Simulation summary

ordered Hf0.5Zr0.5O2 (#65) / SevenNet-0 (machine-learned potential) / average volume per atom 13 Å^3/atom
Sc3Co2Zn (P4/mmm) / PET-OMat-S (machine-learned potential) (remark: not the ground state) / wavenumber of the lowest-lying optical phonon at the Brillouin zone centre (negative if imaginary) 95.06 1/cm